First-principles data

With GGA-PBE, we obtain for C3Si5 [Amm2] a density of states within about 0.4 eV of the Fermi level of 0.101 states/eV per atom.

Calculations on the (110) CsCl-type iron monoaluminide surface (slab thickness = 8.0 Å) with GGA-PBE yield a net moment of 0.67 μB per atom.

With GGA-PBEsol, we obtain for the (110) rocksalt thorium monosulfide surface (slab thickness = 8.0 Å) a surface energy of 1.49 J/m².

Calculations on monoclinic ordered AlP<sub>0.6</sub>Sb<sub>0.4</sub> [C2] with GGA-PBE yield an energy of formation of -0.40 eV per atom.

With r²SCAN, we obtain for cubic ordered Si<sub>0.375</sub>Ge<sub>0.625</sub> [P-43m] a volume of 21.8 Å³ per atom.

With SCAN, we obtain for the (001) B33 ZrNi surface (slab thickness = 6.1 Å) a computed band gap of 0.00 eV. In experiments on bulk ZrNi (CrB type, Cmcm), the band gap is 0 eV (a metal, no gap).

Calculations on Al<sub>Ni</sub> (site 5 of 7) in monoclinic MnFe<sub>2</sub>Pd<sub>2</sub>Ni<sub>7</sub> [Pm] (14.3% Al doping) with GGA-PBE yield a density of states within about 0.4 eV of the Fermi level of 0.844 states/eV per atom, a spin polarisation near the Fermi level of -45.33 %, a net spin moment of the cell of 13.34 μB and a largest spin moment on one atom of 3.522 μB.

Calculations on hexagonal tungsten mononitride [P6<sub>3</sub>mc] with GGA-PBE yield a lattice constant a of 2.916 Å and a lattice constant c of 6.445 Å.